Calculated properties

amorphous InGaZnO4 quenched at 270 K/ps, O atom (bonded to 1 In, 1 Ga and 1 Zn at 1.79 to 2.06 Å), pristine, quenched model 8 | LAK on r2SCAN geometries (remark: such values missed their lab check; a learned potential made the glass) | ¹⁷O NMR quadrupolar coupling parameter C_Q: 5.32 MHz